formula; system; method; remark; result
Zn2SiO4 glass; reaction Si-O + NH3 → Si-NH2 + H-O of one molecule with one Si-O bond, mean over 3 typical bonds; rev-vdW-DF2 on r²SCAN+rVV10 geometries; "barely checked against measurements; a learned potential made the glass; probably about 0.2 eV too low, to judge by coupled cluster on molecules; the search is unsure in glasses with a metal; at some sites the attacked bond doesn't fully break; includes the molecule's move from another atom, where it may react more easily; at some sites a higher saddle may lie on the way"; barrier to reaction from the molecule's energetically most favourable state beside the bond 1.53 eV
otherwise H-covered diamond(001)-2×1; "reaction NH2* → NH* + H* (decomposition of an adsorbed fragment; the group's H moves to a surface C atom that is bonded to its site) at the two atoms of one dimer (C-NH2 and bare C), 1.01 nm² cell"; transition-state theory on RPBE//r²SCAN+rVV10; r2SCAN+rVV10 missed its lab check on barriers; "log10(k/s⁻¹) from the start of the reaction path at 700 °C 6.4; log10(k/s⁻¹) from the start of the reaction path at 900 °C 7.5; log10(k/s⁻¹) from the start of the reaction path at 1100 °C 8.4"